- beta-Si₃N₄ (P6₃/m), point defect Ta_Si, net spin 0 μB at charge +1 and 1 μB at charge 0: DFT-r2SCAN (remark: such barriers missed their lab check, and real ones can be far lower) classical electron capture barrier at charge +1 from the configuration coordinate diagram 1.63 eV, ΔEb for e⁻ capture (Marcus), initial charge state +1 1.03 eV, classical hole capture barrier at charge 0 from the configuration coordinate diagram 1.07 eV, Marcus barrier for valence-band hole capture by the 0 charge state 1.09 eV
- amorphous ternary oxide containing indium and gallium in a mole ratio of 2 to 1, O atom (bonded to 1 In and 2 Ga; 2.56 Å from the defect) at interstitial H (charge -1; as a hydroxyl; nearest metals In at 2.5 Å, Ga at 2.5 Å, In at 2.6 Å, In at 2.6 Å and In at 2.9 Å): LAK on r²SCAN geometries (remark: such values missed their lab check; a learned potential made the glass; it may ionize in a larger cell; metals trap two of the electrons, and in HSE06 such forms are almost never as stable as charge +1; includes a lasting rearrangement of the glass) ¹⁷O C_Q 2.45 MHz
- Cu₂O(100) with bridging OH at an areal density of 5.6/nm², standing in for copper's native oxide, reaction O-H* + Hf(NMe2)4 → O-Hf(NMe2)3* + HNMe2 (Hf(NMe2)4 = tetrakis(dimethylamido)hafnium) at a full inhibitor layer of bis(dimethylamino)dimethylsilane (bound by SiMe2(NMe2)2 + H* → SiC4H12N* + C2H7N; 1.4 per nm²), less one molecule per cell,, 1.43 nm² cell: rev-vdW-DF2//r²SCAN+rVV10 (remark: not checked against measurements; an unconfirmed saddle) ETS relative to the separated reactants -1.12 eV, surface reaction barrier starting from the adsorbed state 0.09 eV
- polar orthorhombic (Pca21) Hf₀.₅Zr₀.₅O₂ with Co on 9.38% of the cation sites and compensating vacancies on 4.69% of the O sites, stress-free, one quasi-random Zr15Hf14Co3O61 cell: r²SCAN+rVV10 (remark: not checked against measurements) unit-cell parameter a 5.203 Å, b lattice parameter 5.042 Å, unit-cell edge c 5.065 Å
- tetragonal (P42/nmc) phase of ZrO₂ doped with Gd on 6.25% of cation sites, with 1.56% of the O sites vacant for charge compensation, clamped to the polar phase's (111) plane at 0% biaxial strain, in its own lowest orientation, one quasi-random Zr30Gd2O63 cell: DFT (LDA) (remark: not checked against measurements) ⟨ε∞⟩ 5.51
- CuCl₂(001) surface, ligand transfer Cl* + Zn(C2H5)2 → C2H5* + ZnCl(C2H5), which hands C2H5 to a top Cu atom (originally bonded to 4 Cl), 1.67 nm² cell: RPBE//r²SCAN+rVV10 (remark: r2SCAN+rVV10 missed its lab check on barriers; a barrierless path may exist; a higher saddle may lie on the way; a lower magnetic state may exist; a spin crossing wasn't calculated; its electronic state is in doubt; the product has a lower form) effective barrier including desorption, defined as the largest rise from any state to a later state 0.91 eV
- trigonal LiNbO₃, point defect Al_Nb: r²SCAN with HSE06 band edges (remark: the host's gap is unsure; the carriers probably lie mostly on the host's atoms) (+4/+3) level relative to the valence band maximum 1.01 eV, (+4/+3) level's depth below the conduction band minimum 4.02 eV
- one Si atom replacing C in the vicinity of the SiO₂/4H-SiC(11̄00) interface, 0.2 Å into the amorphous SiO2 from interface 1, at a site bonded to 1 O + 3 Si: TASK (remark: one site in one model; the same calculation in HSE06 missed its lab check) thermodynamic transition level ε(+1/0) relative to the 4H-SiC valence band maximum 0.27 eV
- alpha-Ga₂O₃ (R3̄c), point defect Zn_Ga, charge -1, no free-carrier scattering, 1e20 defects/cm³: HSE06 (partly with r²SCAN force constants) + T-matrix and Boltzmann transport (remark: the same calculation in r2SCAN missed its lab check on dopants that give free carriers; the defect's scattering is probably a little low) in-plane (⊥ c) lattice thermal conductivity at room temperature 13.9 W m⁻¹ K⁻¹, c-axis lattice thermal conductivity κL at room temperature 15.3 W m⁻¹ K⁻¹
- dissociation of adsorbed cyclo[CH₂CH₂CH₂CH₂CH₂] into cyclo[CH₂CH₂CH₂CH₂CH]* and H* on Mo(321): optB88-vdW//rev-vdW-DF2 (remark: the same calculation in rev-vdW-DF2 missed its lab check) transition-state energy relative to the adsorbed reactant 0.45 eV, apparent activation barrier, referenced to the gas-phase reactant -0.22 eV
- wurtzite Al0.75Sc0.25N with Si on 6.25% of the cation sites and compensating vacancies on 2.08% of the cation sites, stress-free, one quasi-random Al32Sc12Si3N48 cell: DFT-PBEsol (remark: the same calculation in HSE06 missed its lab check) calculated Eg (counting any defect levels) 2.7 eV
- the gas-phase dissociation FeCpCl(CO)⁻ → FeCpCl⁻ + CO: ωB97M-V//ωB97X-D3(BJ) (remark: not checked against measurements; a ground state's spin is unsure) dissociation energy D_0 0.63 eV
- Nb_2 on single-layer MoS₂, lowest form found, unreacted with the surface: rev-vdW-DF2 (remark: the same calculation in r2SCAN+rVV10 missed its lab check) island binding energy per atom with respect to well-separated adatoms (> 0 if bound) 1.24 eV, E_(N−1) + E1 − EN (adsorbed clusters and isolated adatom) 2.49 eV, energy per atom relative to the bulk metal 3.15 eV
- clean Cu(100) surface after uptake of 11.8 Cl atoms/nm², 1.01 nm² cell: r²SCAN+rVV10 (remark: a rebuilt layer, which a real surface needn't reach; from a provisional projection) ICOHP(Cl-Cu), mean for added Cl bonded to 4 Cu -1.03 eV, ⟨ICOBI⟩(Cl–Cu), added Cl, CN_Cu = 4 0.14
- gas-phase reaction TeH(NHMe) → TeH2 + HN=CH2: ωB97M-V//PBE0-D3(BJ) (remark: not checked against measurements) reaction enthalpy ΔHr at T = 298 K 50.3 kJ mol⁻¹, Gibbs free energy of reaction at 298 K and 1 bar 7 kJ mol⁻¹, Gibbs free energy of reaction at 500 K and 1 bar -23 kJ mol⁻¹, Gibbs free energy of reaction at 700 K and 1 bar -52 kJ mol⁻¹
- elementary step Si₂H₆* → SiH₃SiH₂* + H* on Si-covered Ru(0001) with 11.8 preadsorbed Si atoms per nm², 1.02 nm² cell: harmonic transition-state theory on RPBE//rev-vdW-DF2 (remark: the layer has a lower arrangement that the search missed) log10 of the reaction probability per incident gas molecule at 300 °C -7.4